First-principles data

When Pt$_{2}$GaSb (100) (space group Pmn2$_{1}$, orthorhombic) (thickness t = 3.8 Å) is calculated with PBE, the work function φ is 4.3 eV.
When Ti$_{3}$Ag (111) (space group Pm$\bar{3}$m, cubic) (thickness t = 11.7 Å) is calculated with PBE, the work function φ is 4.2 eV.
When LaRhGe$_{3}$ (100) (space group I4mm, tetragonal) (thickness t = 8.8 Å) is calculated with MS2, the work function φ is 4.1 eV.
We ran PBEsol on a (010)-oriented film of Fe$_{2}$Co (thickness ≈ 8 Å, indexed as {110} in the underlying cubic cell, Mn substituted for the outermost Fe) and found that its work function φ is 4.9 eV.
When a (001)-oriented film of W (thickness ~8 Å, Ag replacing the outermost W atoms) is calculated with PBEsol, the work function φ is 4.4 eV.
We ran PBE on a (001)-oriented film of Fe$_{3}$Ni$_{2}$ (~13 Å thick ({100} of the parent tetragonal lattice), outermost Ni replaced by Pt) and found that its work function φ is 5.0 eV.
We ran rev-vdW-DF2 on NbW$_{2}$Mo (010) (space group Imm2, orthorhombic) (thickness t = 4.5 Å) and found that its work function φ is 4.7 eV.
We ran PBEsol on AgCu (001) (space group P4/nmm, tetragonal) (thickness t = 21.5 Å) and found that its work function φ is 4.6 eV.